| crystal | method | cohesive energy [eV/atom] | measured |
|---|---|---|---|
| GaP (gallium phosphide) | r2SCAN+rVV10 | 3.80 | cohesive energy 3.69 eV per atom (sphalerite, 298 K, atomization enthalpy, mass spectroscopy) |